Simulation summary

DFT (PBE) gives Sc3InN4 in C2/m (+0.75% biaxial strain in the (001) plane) an electron effective mass of 0.50 mₑ.